{"compound": "BaTlO6I", "space_group": "P312", "method": "rSCAN", "E_f [eV/atom]": -1.30}
{"compound": "tetragonal TlGaRu₄Sc₂", "space_group": "P4/mmm, tetragonal", "method": "DFT-HSE06", "DOS near E_F (about ±0.2 eV) [states/eV per atom]": 0.681}
{"compound": "tetragonal InCoRuV", "space_group": "P4mm, tetragonal", "method": "PET-OMat-S (machine-learned potential)", "E_f [eV/atom]": -0.11}
{"compound": "hexagonal Ni₂MgTe₃", "space_group": "P6₃22, hexagonal", "system": "-0.8% (0001) biaxial strain", "method": "DFT-r2SCAN", "a [Å]": 7.045, "unit-cell edge length c [Å]": 5.804, "density [g cm⁻³]": 6.983, "average nearest-neighbor distance [Å]": 2.720, "distance from tellurium to the closest atom in its first coordination shell [Å]": 2.679, "distance from Te to its farthest first-shell neighbor [Å]": 2.803}